{"formula": "In1 Nb1", "sg": "R3̄m, #166", "xc": "DFT (PBEsol)", "cell volume per atom [Å^3/atom]": 20}